[DFT (PBEsol)] Al₂GaIn₂ScN₆ [Cm]: mean electron mass = 0.22 m_e